First-principles data

* reaction MoH2Cp2* → MoH2(cyclo[CCHCHCHCH])(Cp)* + H* on Si-terminated tetragonal MoSi2(112) precovered with 3.6 N(CH3)2 per nm², 1.65 nm² cell: RPBE//rev-vdW-DF2 (remark: the reactant is unbound in this method, so this means little) activation barrier from the adsorbed reactant 1.82 eV
* N2 on Ir(111) + 2.5 Me-amd/nm² precoverage, 1.61 nm² cell, Me-amd: N,N'-dimethylacetamidinate: rev-vdW-DF2 (remark: this method missed its lab check on clean surfaces) adsorption energy (negative if bound) -0.61 eV
* ruthenium (0001) bearing a complete H adlayer in the fcc positions, Mo atom (in C12H31MoN4, which has no bond to the surface; bonded to 4 N) of reacted Mo(NtBu)2(NMe2)2 (turned into C12H31MoN4 (with H from the slab, with no bond to the surface)), coverage 0.63 per nm²: RPBE ΔSCF on r²SCAN+rVV10 geometries (remark: its lab check passed, but had no case like this; its calibration, in a metal, may not carry over; other products may be lower; a charge-transfer final state, so the main line may lie higher; less sure for a transition metal in a compound) core-level Mo 3d5/2 binding energy (from the Fermi level, calibrated to one measured line) 230.19 eV
* monoclinic ZrO2 (P21/c), F on O's site next to Y on Zr's site, charge +1, spin 1/2, on the O site with 3 Zr at a mean 2.09 Å, about C1 symmetry, nucleus: Zr with 7 O at 2.07 to 2.19 Å, 2.16 Å from the atom with the most spin: DD-PBE0 on HSE06 geometries (remark: the isotropic part lacks core polarization) axial ⁹¹Zr hyperfine coupling b (A∥ = a + 2b) -0.71 MHz
* titanium disilicide (Cmcm), O atoms dispersed at random in the lattice interstices, 3.0 per 100 lattice sites, begun on the site that a later DFT search found: r²SCAN on PBEsol geometries density of states at the Fermi level 0.27 states/(eV atom)
* alpha-Al2O3 (R-3c), Ni on Al's site, net spin 1 μB at charge 0 and 2 μB at charge -1: HISS (remark: such values missed their lab check) emission width at 0 K (electron capture at charge 0) 0.83 eV, emission width at 0 K (hole capture at charge -1) 0.70 eV
* diamond-cubic Ge (Fd-3m), Bi on Ge's site next to P on Ge's site, at the measured lattice, charge +1, spin 1/2, about Cs symmetry, nucleus: Ge with 3 Ge at 2.43 Å and 1 Bi at 2.70 Å, 4.48 Å from the atom with the most spin: hybrid DFT (HSE06) (remark: this charge is never the stable one) net spin on the atom (in its Voronoi cell) 0.069 electrons, net s spin on the atom (in its PAW sphere) 0.002 electrons, net p spin on the atom (in its PAW sphere) 0.032 electrons, net d spin on the atom (in its PAW sphere) 0.001 electrons
* homogeneous gas reaction in which SiH(CH2CH3)2(CH3) and Zn(C2H5)2 swap ligands to yield SiH(CH2CH3)3 and Zn(C2H5)(CH3): transition-state theory with Eckart tunneling on ωB97M-V//ωB97X-D3(BJ) (remark: not checked against measurements) log10 of the rate constant in cm³ molecule⁻¹ s⁻¹ (100 °C, high-pressure limit) -42.6, log10 of the rate constant in cm³ molecule⁻¹ s⁻¹ (200 °C, high-pressure limit) -37.1, log10 of the rate constant in cm³ molecule⁻¹ s⁻¹ (300 °C, high-pressure limit) -33.6, log10 of the rate constant in cm³ molecule⁻¹ s⁻¹ (400 °C, high-pressure limit) -31.1
* I/Nb(110) with 4.3 I atoms nm⁻² adsorbed on the originally clean surface, reaction 1/2 I2(g) → I(surface), 0.92 nm² cell: RPBE//r²SCAN+rVV10 (remark: r2SCAN+rVV10 missed its lab check) mean reaction energy (from zero up to this coverage) -2.35 eV, mean reaction energy (from 3.3 per nm² up to this coverage) -2.14 eV
* a-InGaZnO (In:Ga:Zn = 3:2:1), O atom (bonded to 1 In, 1 Ga and 1 Zn; 3.98 Å from the defect) at an O vacancy (charge 0; the missing O was bonded to 2 In, 1 Ga and 1 Zn; nearest metals Zn at 1.5 Å, Ga at 1.7 Å, In at 2.2 Å, In at 2.7 Å and In at 3.2 Å): LAK on r²SCAN geometries (remark: such values missed their lab check; a learned potential made the glass) quadrupole coupling C_Q of ¹⁷O 6.31 MHz
* wurtzite gallium nitride (P63mc), nearest-neighbor Mn_Ga–B_Ga pair, charge -1, spin 5/2, about C1 symmetry, nucleus: Ga with 4 N at 1.91 to 1.96 Å, 3.2 Å from the atom with the most spin: hybrid DFT (HSE06) (remark: the isotropic part lacks core polarization) principal ⁶⁹Ga hyperfine value (smallest in size) 7.03 MHz, principal ⁶⁹Ga hyperfine value (middle in size) 7.68 MHz, principal ⁶⁹Ga hyperfine value (largest in size) 9.17 MHz
* β-Si3N4(0001) with 6.0 F and 6.0 NH per nm², etch step (*N)2SiF2 + Cl(g) → (*N)SiClF2 + *N• (Cl• breaking the Si-N back bond, from the Si side; once the site has reacted with 1 HF; the site also has a dative bond to *NH2), 1.50 nm² cell: RPBE//r²SCAN+rVV10 (remark: not checked against measurements; other bonds change too; without the halogen atom's spin-orbit coupling) reaction energy (from the separated reactants to the product) -0.92 eV, reaction energy (from the separated reactants to the product, at the best site found) -0.95 eV